At the MS0 level, a Ge11C(100) slab (space group C2, #5) (12.2 Å film) shows a work function of 4.4 eV. At the DFT-r2SCAN level, an intermetallic Ta3Mo(100) slab (space group P4/nmm, #129) (9.7 Å film) shows a work function of 3.8 eV. At the DFT (LDA) level, a (110) slab of manganese bismuth oxide MnBiO4 (about 8 Å thick (on the ordered crystal's own axes), with Se for the outermost O) shows a work function of 5.3 eV. At the DFT-PBEsol level, a Ti6CSb2(101) slab (space group Fm-3m, #225) (9.6 Å film) shows a work function of 4.1 eV.